DFT results

RPBE run on nickel fluoride (NiF₂) (No. 136), at the lattice parameters of VF₂ finished: net magnetization = 0.7 μB/atom
DFT (PBEsol) run on Zn₃CrAs₂Cl₂ (No. 35), [010]–[001] shear strain: +4.5% finished: net magnetization = 0.5 μB/atom